Within PBEsol on r2SCAN+rVV10 geometries, an unsupported 6-cation-layer (001) slab cleaved from ferroelectric o-HfO$_{2}$ (Pca21) (polar axis c, with 1 × (O²⁻ added on the positive face and O²⁻ taken off on the negative face) per 26 Å² cell, faces named by its polarization as cut) (remark: not checked against measurements; the film left that phase as it relaxed, and what it became depends on the search) is found to have a slab energy in excess of the bulk crystal divided by the total area of both surfaces of 1.498 J m⁻², a relative energy with the bulk monoclinic (P21/c) phase set to zero of 468.2 meV per cation and a vacuum level difference between the polar faces (positive minus negative) of 0.00 eV.
Within PBEsol on r2SCAN+rVV10 geometries, an unsupported 8-cation-layer (011) slab cleaved from ferroelectric o-Hf$_{0.5}$Zr$_{0.5}$O$_{2}$ (Pca21) ([001] polar axis, Hf and Zr on alternating atomic planes, H$_{2}$O adsorbed on both surfaces at 1 per 37 Å² each) (remark: not checked against measurements; includes the effect of the field from its faces' net charge; it may have no barrier to the lower form; only metastable) is found to have a slab energy in excess of the bulk crystal and free H$_{2}$O at 0 K, divided by the total area of both surfaces of 0.880 J m⁻² and a relative energy (references: bulk monoclinic P21/c and free H$_{2}$O, 0 K) of 312.5 meV per cation.
a nonpolar o-phase (Pbcn) ZrO$_{2}$ (001) film with 8 layers of metal ions and vacuum on both sides (indices in the a, b, c = 5.0, 5.6, 5.2 Å setting, adsorbate-free) was studied in PBEsol on r2SCAN+rVV10 geometries (remark: not checked against measurements; the Pbcn crystal isn't quite a minimum; the film left that phase as it relaxed, and what it became depends on the search), where its slab energy in excess of the bulk crystal divided by the total area of both surfaces equals 1.259 J m⁻², its relative energy with the bulk monoclinic (P21/c) phase set to zero equals 436.9 meV per cation and its absolute difference in E$_{vac}$ between the top and bottom surfaces equals 0.00 eV.